We ran r2SCAN on Ru$_{2}$WAl (Fm$\bar{3}$m) and found that its states at the Fermi level per eV per atom of its element (Ru 4d) is 0.88, its states at the Fermi level per eV per atom of its element (W 5d) is 1.42 and its states at the Fermi level per eV per atom of its element (Al 3p) is 0.11. We ran r2SCAN on CaLaMg$_{4}$Ir$_{2}$ (Amm2) and found that its states at the Fermi level per eV per atom of its element (Ca 3d) is 0.35, its states at the Fermi level per eV per atom of its element (La 5d) is 0.98, its states at the Fermi level per eV per atom of its element (La 4f) is 0.094 and its states at the Fermi level per eV per atom of its element (Ir 5d) is 0.38. We ran r2SCAN on Ta$_{8}$WMo$_{2}$ (C2/m) and found that its states at the Fermi level per eV per atom of its element (Ta 5d) is 0.75, its states at the Fermi level per eV per atom of its element (W 5d) is 0.59 and its states at the Fermi level per eV per atom of its element (Mo 4d) is 0.50. When PtTi6N4 (Cmcm) is calculated with r2SCAN, the states at the Fermi level per eV per atom of its element (Pt 5d) is 0.30, the states at the Fermi level per eV per atom of its element (Ti 3d) is 0.68 and the states at the Fermi level per eV per atom of its element (N 2p) is 0.072.